Computed values

## Fe26Mn3 (#160)
PBEsol+DMFT at 600 K with a fixed double counting results
proportion of states on the magnetic ions at the poorer edge of the DMFT band gap, defined as 0 if the gap is absent or set by a broad band: 0.00 %
DMFT average long-lived local moment per Mn atom: 1.11 μB

## Ni8Co2Li (#12)
r²SCAN+DMFT at 600 K with a fixed double counting results
proportion of states on the magnetic ions at the poorer edge of the DMFT band gap, defined as 0 if the gap is absent or set by a broad band: 0.00 %
DMFT average long-lived local moment per Co atom: 0.90 μB